Computed values

We ran SCAN+rVV10 on the (11-20) facet of MgPbSnS3 (P3m1, no. 156) (7.9 Å film) (remark: doubtful: it includes the strain energy of another functional's geometry) and found that its surface energy is 0.34 J/m².
When the (100) facet of CaMgPt2Al (I-4m2, no. 119) (8.2 Å film) is calculated with PBEsol, the surface energy is 1.16 J/m².